We ran r²SCAN on AsSY2 (R-3m, #166) and found that its unscreened plasma energy of free electrons is 5.00 eV, its least unscreened plasma energy over polarisations is 4.87 eV, its lowest plasmon is 1.75 eV, its width of clear window above plasmon is 0.26 eV, its sunlight absorbed by an opaque piece is 49 % and its daylight through a 10 nm film is 76 %.
When magnesium cobalt boride (MgCo2B6) (Immm, #71) is calculated with r²SCAN, the plasma frequency is 1.61 eV, the rms Fermi velocity is 2.12 ×10⁵ m/s, the resistivity times mean free path is 46.2 ×10⁻¹⁶ Ω m², the lowest plasma frequency is 1.21 eV, the highest plasma frequency is 1.94 eV and the resistivity times mean free path along best axis is 40.1 ×10⁻¹⁶ Ω m².
When Sr5Cr2N6 (C2/c) is calculated with r²SCAN, the mean Bader charge (Sr) is 1.43 e, the mean Bader charge (Cr) is 1.49 e and the mean Bader charge (N) is -1.69 e.
We ran r2SCAN+rVV10 on AlTe (aluminum monotelluride) (P-6m2, #187) and found that its mean Bader basin volume (Al) is 11.7 Å³ and its mean Bader basin volume (Te) is 47.6 Å³.